Tl2CdBr2Cl2 (I4/mmm), (210) surface; r2SCAN+rVV10; surface energy 0.28 J/m2
(100)-oriented S3SnZr surface (Pnma, #62); r2SCAN+rVV10; surface energy 0.33 J/m2
(312)-oriented AlFe6Ge surface (P4/mmm, #123); r²SCAN; surface energy 2.16 J/m2
Na3Ir4Ge4 (I-43m), (111) surface; PBEsol; surface energy 1.28 J/m2
(11-21)-oriented SbTe2 surface (P-3m1, #164); rev-vdW-DF2; surface energy 0.33 J/m2
(211)-oriented Al3TaZr4 surface (I4/mcm, #140); r²SCAN; surface energy 1.98 J/m2
(10-12)-oriented AgBaZn surface (P6_3/mmc, #194); r²SCAN; surface energy 0.52 J/m2
(110)-oriented OSeZn2 surface (I-42d, #122); r²SCAN; surface energy 0.57 J/m2